Computed values

Compound; Symmetry; System; experimental value; Functional; Remark; Result
intermetallic Mn3Pb; Fm-3m; -; -; HISS; not the ground state; "density of states within about 0.2 eV of the Fermi level 0.669 states/eV per atom; spin polarisation near the Fermi level -37.49 %; largest spin moment on one atom 4.732 μB"
Ta3N5 (tritantalum pentanitride); Cmcm; +0.75% equibiaxial strain in (010); -; PET-OMAD-S (machine-learned potential); -; "mean lattice thermal conductivity at 300 K 11.21 W/(m K); mean lattice thermal conductivity at 300 K with a single isotope of each element 11.21 W/(m K)"
ordered Na2AgBr2.5Cl0.5; Cmmm; -; -; r²SCAN; -; "hole mass (harmonic mean over directions) 0.866 m_e; highest zone-centre vibration of the computed cell 189.9 cm⁻¹; energy of mixing from Na2AgCl3 and Na2AgBr3 in the I4/mmm structure 9.102 meV/atom"
As5 Ga3 In3 Sb1; Pmm2; -; -; HSE; -; "calculated smallest direct gap 0.350 eV; hole mass (harmonic mean over directions) 0.075 m_e"
strontium zinc fluoride (SrZn2F6); C2/m; -; -; GGA-PBEsol; doubtful; hole mass (harmonic mean over directions) 5.269 m_e
rubidium sodium sulfide (RbNaS); P4/nmm; uniaxially strained by +1% along [001], zero transverse strain; -; LDA; -; "energy relative to the unstrained cell 0.321 meV/atom; uniaxial stress, positive in tension 0.389 GPa"
intermetallic MgYCu2; P4/mmm; -; -; SCAN; doubtful: it includes the strain energy of another functional's geometry; formation energy -0.19 eV per atom
Mo1 Se3 Te1 Zr1; P3m1; under biaxial strain of +1% in the (0001) plane, other dimensions fixed; -; HSE; -; calculated band gap 0.00 eV
InGa2AlSb2As2; Cm; -3% uniaxial strain along [001], other dimensions held; -; r²SCAN; -; lowest optical phonon at the zone centre (negative if imaginary) 47.04 cm⁻¹
niobium molybdenum nitride (NbMoN); P4/nmm; -1% equibiaxial strain in (001); -; vdW-DF3-opt2; -; volume 12.2 Å³ per atom
intermetallic WCu2Ni; Pmmm; -; -; SOGGA; doubtful; mean Fermi velocity 3.531 10⁵ m/s
In4Se3S; R3m; -1% biaxial strain in the (0001) plane; -; rVV10; -; "energy relative to the unstrained cell 1.362 meV/atom; mean in-plane stress, positive in tension -0.747 GPa"
intermetallic Pt2RhCu3; P4/mmm; -; -; GGA-PBEsol; -; "transverse speed of sound in a polycrystal 2.170 km/s; elastic Debye temperature 308.9 K"
magnesium beryllium lead arsenide (MgBePb2As4); I-4; -; -; HISS; -; calculated band gap 0.70 eV
As1 Ca1 Mg1 P1 Sr1; Cmc2_1; -; -; DD-PBE0; -; calculated band gap 1.91 eV
niobium vanadium carbide (NbV2C); Cmcm; -; -; SevenNet-l3i5 (machine-learned potential); -; bulk modulus 246 GPa
strontium calcium telluride (SrCa2Te3); P-3m1; -; -; r²SCAN; -; "density 4.445 g/cm³; mean distance to the nearest neighbour 3.229 Å; lattice constant a 4.593 Å; lattice constant c 11.26 Å; mean distance from the Te site to its 6 nearest neighbours 3.249 Å"
barium scandium sulfide (Ba3Sc2S6); I4/mmm; in the Ba3Lu2S6 lattice; -; r2SCAN+D3(BJ); without LO-TO splitting; highest zone-center phonon frequency 412 cm⁻¹
strontium cadmium nitride (SrCd2N2); P-3m1; -; -; TPSSh; doubtful: the k-mesh, or the interpolation on it, may be too coarse; calculated smallest direct gap 0.245 eV
intermetallic Ta2Cu; P2_1/m; -; -; PET-MAD-S 1.6 (machine-learned potential); -; volume 15.9 Å³ per atom
Nb2AlN; P63/mmc; -; -; LDA; -; density of states within about 0.2 eV of the Fermi level 0.280 states/eV per atom
PtPd3Mn4; I4/mmm; -1.2% uniaxial strain along [100]; -; SevenNet-0 (machine-learned potential); -; "highest zone-centre vibration of the computed cell 215.9 cm⁻¹; energy relative to the unstrained cell 0.348 meV/atom; uniaxial stress, positive in tension -0.643 GPa"
beta-Ti3Au; Pm-3n; -; band gap 0 eV (A15, a metal, no gap); MS2; -; calculated band gap 0.00 eV
intermetallic Mn2FeZn; P4/mmm; -; -; HISS; "doubtful: it relaxed to a cell whose proportions differ from the given one's by over 8%; without LO-TO splitting"; highest zone-center phonon frequency 250 cm⁻¹